Calculated properties

## alpha-tantalum hemicarbide, under biaxial strain of +2.4% in the (0001) plane
GGA-PBEsol results
cell parameter a: 3.171 Å
c: 4.858 Å
density ρ: 14.68 g cm⁻³
mean nearest-neighbour (NN) spacing: 2.202 Å
shortest C–neighbor distance in the first coordination shell: 2.202 Å
longest C bond length in the first coordination shell: 2.202 Å
observed: unstrained Ta2C (Mo2C type, P-3m1): density = 15.05 g/cm³ (x-ray); unstrained Ta2C (P-3m1): a = 3.097, c = 4.94 Å